DFT results

When the surface reaction RuO(CH$_3$)F$_3$* + H* ⟶ RuOF$_3$* + CH$_4$* on the Ru(0001) slab is calculated with r2SCAN+rVV10//rev-vdW-DF2 (remark: this method puts whole depositions too far uphill), the energy change of the surface reaction, each species adsorbed on its own is 0.12 eV.
When the reaction Mo(CH2CHCH2)Cp(CO)* → MoCp(CO)* + CH2CHCH2* on Mo(110) is calculated with rev-vdW-DF2 (remark: this method puts whole depositions too far uphill; close to its periodic image, so may depend on the cell's size), the energy change of the surface reaction, each species adsorbed on its own is -0.55 eV.
We ran rev-vdW-DF2 on the reaction cyclo[CH$_2$CH$_2$CH$_2$CHCH]* → cyclo[CH$_2$CH$_2$CHCHCH]* + H* on Si-terminated NiSi$_2$(111) (remark: not checked against measurements) and found that its energy change of the surface reaction, each species adsorbed on its own is 0.21 eV.
We ran HSE06-D3(BJ)//r2SCAN+rVV10 with a ωB97M-V cluster correction on the etch step (*Si)2(*SiCl)Si• + FNO(g) → (*Si)2(*SiCl)SiF + NO(g) (the dangling bond taking F from FNO) on (100) silicon with a 2×1 dimer reconstruction and every dimer atom singly Cl-terminated (1.18 nm² cell) (remark: not checked against measurements; its electronic state is in doubt) and found that its reaction energy before product desorption (relative to isolated reactants) is -3.24 eV and its desorption energy of the gas-phase product is 0.07 eV.